DFT results

HSE06 predicts that Ga2AlBAs4 (No. 160) has an a-axis lattice constant of 3.865 Å, a c of 38.18 Å, a D_calc of 4.811 g/cc, a mean nearest-neighbour (NN) spacing of 2.309 Å and a minimum nearest-neighbour distance of 2.065 Å.

HSE12s predicts that Y8As4PSe3 (No. 166) has an electronic density of states near the Fermi level (within about 0.4 eV) of 0.258 states/eV per atom.

MS2 predicts that the chalcopyrite BeGeAs2 (110) surface (7.6 Å thick layer) has an E_vac − E_CBM of 4.72 eV.

v2-sregTM gives VNbO4 (P2/c) a magnetic moment of 0.33 μB per atom.